Computed values

Compound, Space group, Case, Theory, Remark, Result
Al(CH₃)₂* + IrF₆* → Al(CH₃)₂F* + IrF₅* on IrAl(110) (Al/Ir termination), -, -, r2SCAN+rVV10//rev-vdW-DF2, this method puts whole depositions too far uphill; the surface itself rearranges, ΔEr (each adsorbed species calculated separately) -3.02 eV
single gas-phase pair of neutral O and Au atoms, -, "lowest state found, head-on (180° c.m. scattering), c.m. energies", scalar-relativistic LDA, not checked against measurements, closest-approach distance at 1 eV 1.425 Å; closest-approach distance at 3 eV 1.377 Å; closest-approach distance at 10 eV 1.268 Å; closest-approach distance at 30 eV 1.113 Å; closest-approach distance at 100 eV 0.898 Å; closest-approach distance at 300 eV 0.695 Å
bare RuAl(110), -, "surface Ru atom (bonded to 6 Al and 4 Ru, and to 2 C and Ru of the adsorbate; 0.3 Å above the adsorbate-free surface's top heavy atom) beside reacted RuCp2 (split into C10H9Ru (on Al and Ru) and H (on Ru)), coverage 1.00 per nm²", r2SCAN ΔSCF on r2SCAN+rVV10 geometries, "its lab check passed, but had no case like this; its calibration, in a metal, may not carry over; other products may be lower", "EB(Ru 3d5/2) (EF = 0, calibrated to one experimental line) 279.13 eV"
InGaZnO₄ in a low-density amorphous state at 5.24 g/cm³, -, "O atom (bonded to 1 In and 2 Ga; 2.90 Å from the defect) at interstitial H (charge -1; as H on metal; nearest metals Zn at 1.8 Å, In at 1.9 Å, In at 2.8 Å, Ga at 2.8 Å and In at 3.1 Å)", HSE06 on r2SCAN geometries, "such values missed their lab check; a learned potential made the glass; usually not the lowest form at this charge; the sign means little, as η is near 1", oxygen-17 quadrupolar coupling C_Q -6.16 MHz
wurtzite AlN co-doped with Ca (4.17% of cation sites) and Hf (4.17% of cation sites), -, "stress-free, Al₄₄Ca₂Hf₂N₄₈ SQS supercell, one configuration, monodomain", r2SCAN+rVV10, -, clamped-ion contribution to the piezoelectric constant e33 -0.45 C/m2; e33^int 2.17 C/m2; clamped-ion elastic stiffness C33 442 GPa
β-trisilicon tetranitride, P6₃/m, "complex formed by a phosphorus-for-silicon substitution and the hydrogen interstitial, overall spin moment 1 μB when the defect charge is +1, 0 μB when it is 0", HISS, it has rearranged away from the named sites; one charge is never the lowest (negative U); such values missed their lab check, "reorganisation energy λ for q = +1, starting at the q = 0 equilibrium geometry 1.25 eV; SHR in charge state +1, from the geometry of charge state 0 19; energy of the effective phonon mode at charge +1, 1D configuration coordinate for the +1/0 transition 59 meV; reorganisation energy λ for q = 0, starting at the q = +1 equilibrium geometry 1.52 eV; SHR in charge state 0, from the geometry of charge state +1 22; energy of the effective phonon mode at charge 0, 1D configuration coordinate for the +1/0 transition 65 meV"
"Sc-V co-doped m-ZrO₂ (P21/c), 3.12 cat% Sc and 3.12 cat% V", -, "zero stress, one Zr₃₀ScVO₆₄ special quasirandom structure (SQS)", DFT (LDA), not checked against measurements, short lattice constant of the pseudocubic cell 5.071 Å; intermediate pseudo-cubic cell parameter 5.167 Å; maximum pseudocubic lattice parameter 5.232 Å
gaseous CMe4, -, name: neopentane, binary-encounter-Bethe (BEB) theory on Hartree-Fock orbitals with an ωB97M-V threshold, not checked against measurements, electron impact energy at maximum σ_ion 74 eV
diamond cubic elemental silicon, Fd3̄m, "gallium-vacancy complex, charge 0, spin 1/2, about Cs symmetry, nucleus: Si with 4 Si at 2.36 Å, 3.83 Å from the atom with the most spin", DD-PBE0 on HSE06 geometries, the isotropic part lacks core polarization, isotropic hyperfine interaction with the ²⁹Si nucleus -23.2 MHz; anisotropic part b of the silicon-29 hyperfine interaction (where A∥ = a + 2b) -4.17 MHz
clean monoclinic ZrO₂(1̄11), -, "ordered monolayer of the carboxylic acid C5H10O2 (R-COOH → RCOO* + H*, R = butyl, H* on a surface anion)", BEEF-vdW on rev-vdW-DF2 geometries, "not checked against measurements; a small difference, which magnifies errors", ΔE_rxn per additional molecule for a coverage change from 2.25 to 4.51 nm⁻² (exothermic if negative) -1.1 eV
diamond-cubic Ge, Fd-3m, "Bi on Ge's site next to a vacancy of Ge, net spin 2 μB at charge -1 and 1 μB at charge -2", hybrid DFT (HSE06), the spin is unsure; depends on the cell's size; such values missed their lab check, photoluminescence linewidth at 0 K for recombination of a conduction-band electron with the defect in charge state -1 0.07 eV; 0 K emission peak width (FWHM) for capture of a VBM hole by the -2 charge state 0.05 eV
amorphous oxide of Ga and Zn in the atomic ratio 1:5, -, "O atom (bonded to 1 Ga and 3 Zn; 3.40 Å from the defect) at an O vacancy holding two H (charge +2; as one H on metal and a hydroxyl; the missing O was bonded to 4 Zn; nearest metals Zn at 2.1 Å, Zn at 2.2 Å, Zn at 2.3 Å, Zn at 2.8 Å and Zn at 3.7 Å)", DFT (r2SCAN), such values missed their lab check; a learned potential made the glass, oxygen-17 quadrupolar coupling C_Q -1.47 MHz; electric-field-gradient (EFG) asymmetry η 0.81